DFT-r2SCAN run on Pd6PtAu5 (Immm) finished: cell volume per atom = 16.0 Å3/atom
r²SCAN+U run on CaFeV(P2O7)2 (P1, no. 1) finished: ΘCW = -10 K